DFT results

Crystal  Space group  Method  Result
ScCo₆Zn₆  Immm  r2SCAN  V/N 13.2 Å³ per atom
Ba₃Al₂MoO₈  P3̄m1  r2SCAN+U  m_h (∥ ab) 3.6 m0
MnF₃  P2₁/c  r2SCAN+U shifted to the HSE06 gap  threshold energy for direct absorption of 1 per micrometer 2.79 eV; calculated E_onset − E_g 0.14 eV; threshold energy for direct absorption of 10 per micrometer 2.93 eV; optical absorption coefficient for vertical transitions at a wavelength of 589 nm 0.00 per μm; ideal solar cell efficiency η (thickness L = 0.5 μm, direct absorption) 6.8 %
YScPd₄Ga₂  P6̄m2  r2SCAN  G 36.7 GPa; elastic modulus (E) 100 GPa; Poisson ratio 0.36; ρ_calc 8.16 g/cc; modulus of hydrostatic compression 123 GPa; elastic anisotropy index Aᵁ 0.11
Ca₂Pt₆GeP  Pmmn  r2SCAN  electric field gradient (EFG) V_zz at calcium nuclei 0.70 ×10²¹ V/m²; η of the EFG at Ca 0.45; abs(C_Q) for Ca 0.690 MHz; highest zero-field quadrupole resonance frequency of the Ca nuclei 0.145 MHz; electric field gradient (EFG) V_zz at germanium nuclei -6.72 ×10²¹ V/m²; η of the EFG at Ge 0.35
NbFe₂Ir  P4/mmm  r2SCAN  plasma energy ħω_p 5.33 eV; square root of the mean-square Fermi velocity 4.82 ×10⁵ m/s; bulk resistivity × electron mean free path 8.93 ×10⁻¹⁶ Ω m²; minimum plasma energy ħω_p 5.28 eV; maximum plasma energy ħω_p 5.43 eV; resistivity scaling figure of merit ρλ for the best axis 8.34 ×10⁻¹⁶ Ω m²
Na₂PdO₂  Cmc2₁  r2SCAN with spin–orbit coupling  magnitude of the valence-band spin splitting 0.00 meV; conduction band spin-splitting energy 11 meV
PbCrPa₂O₈  Cmmm  r2SCAN  elastic constant C11 332 GPa; elastic constant C12 16.6 GPa; elastic constant C13 118 GPa; elastic constant C22 236 GPa; elastic constant C23 136 GPa; elastic constant C33 360 GPa
Tc8N  P-3m1  r2SCAN  wavelength of the reflectance dip 570 nm; reflectance at the dip 59 %
Pd₂Pt₉Cu  P4/mmm  r2SCAN  average Bader volume per Pd atom 13.4 Å^3; average Bader volume per Pt atom 15.8 Å^3; average Bader volume per Cu atom 9.8 Å^3
Hf₂Cu₂Zn₁₅  R3̄m  r2SCAN  interband contribution to ε_2 at 0.5 eV 92; interband contribution to ε_2 at 0.75 eV 61; interband contribution to ε_2 at 1 eV 38; interband contribution to ε_2 at 1.25 eV 27; interband contribution to ε_2 at 1.5 eV 22; interband contribution to ε_2 at 2 eV 23
Cs₂GeS₃  C2/m  r2SCAN+rVV10  hole effective mass along b 2.5 m0; effective mass of holes at 19° to the a-axis 4.2 m0; hole effective mass at 19° from the normal to the ab plane 5.2 m0
Y₁₀Ge₃Bi₃  P6̄2m  r2SCAN  interband contribution to ε_2 at 0.5 eV 33; interband contribution to ε_2 at 0.75 eV 22; interband contribution to ε_2 at 1 eV 14; interband contribution to ε_2 at 1.25 eV 10; interband contribution to ε_2 at 1.5 eV 15; interband contribution to ε_2 at 2 eV 17
Ti₃NiBi  P2₁/m  r2SCAN  bulk modulus K 104 GPa
C24H22Br6N4O2Pt  P-1  r2SCAN+rVV10  number of 2p electrons per nitrogen atom in filled states 3.5; N 2p-band center vs. VBM (occupied states) -5.35 eV; number of 1s electrons per hydrogen atom in filled states 0.6; H 1s-band center vs. VBM (occupied states) -6.07 eV; number of 5d electrons per platinum atom in filled states 8.2; Pt 5d-band center vs. VBM (occupied states) -3.04 eV
TaNbRuPt  Pmmm  r2SCAN  calculated bandgap 0.00 eV
NiCoTeO₆  P4₂nm  r2SCAN+U  magnetic moment on the nickel atom 1.53 μB; magnetic moment on the cobalt atom 1.45 μB
CsZnAsTe3  P21/m  r2SCAN+rVV10  average Bader volume per Cs atom 39.1 Å^3; average Bader volume per Zn atom 16.1 Å^3; average Bader volume per As atom 20.4 Å^3; average Bader volume per Te atom 42.2 Å^3
Zr₈FeGa₂  C2/m  r2SCAN  plasma energy ħω_p 2.27 eV; square root of the mean-square Fermi velocity 2.31 ×10⁵ m/s; bulk resistivity × electron mean free path 23.4 ×10⁻¹⁶ Ω m²; minimum plasma energy ħω_p 1.91 eV; maximum plasma energy ħω_p 2.52 eV; resistivity scaling figure of merit ρλ for the best axis 19.2 ×10⁻¹⁶ Ω m²
kesterite-type Cu₂ZnGeS₄  -  r2SCAN  average Bader volume per Cu atom 13.7 Å^3; average Bader volume per Zn atom 12.9 Å^3; average Bader volume per Ge atom 13.3 Å^3; average Bader volume per S atom 23.6 Å^3
Ni₇Sn₃  C2/m  r2SCAN  number of 3d electrons per nickel atom in filled states 8.9; occupied Ni 3d band centre relative to E_F -1.88 eV; number of 5s electrons per tin atom in filled states 1.4; occupied Sn 5s band centre relative to E_F -8.62 eV; number of 5p electrons per tin atom in filled states 3.0; occupied Sn 5p band centre relative to E_F -4.51 eV
Ti2PSe  R3m  r2SCAN  unscreened free-electron (Drude) plasma energy 4.01 eV; minimum unscreened ħω_p over polarizations 3.87 eV; position of the lowest plasmon resonance 20.28 eV; plasmonic figure of merit −ε′/ε″ at 633 nm 0.06; total solar absorptance of an opaque surface 48 %; light transmittance τ_v of a 10 nm layer 39 %
ordered CsHg₀.₅Cd₀.₅Br₃  P2₁/c  r2SCAN+rVV10  mean atoms-in-molecules (AIM) charge on Cs 0.87 e; mean atoms-in-molecules (AIM) charge on Hg 0.79 e; mean atoms-in-molecules (AIM) charge on Cd 1.08 e; mean atoms-in-molecules (AIM) charge on Br -0.60 e
CsAcCoO₄  P2₁/m  r2SCAN+U  electron density-of-states effective mass 20 m0; electron effective density of states (Nc) at room temperature 2.2e+21 per cm³; energy of the next same-spin conduction band above the lowest conduction band 0.00 eV; hole mass 37 m0; m*_DOS,h 21 m0; effective valence band density of states (300 K) 2.4e+21 per cm³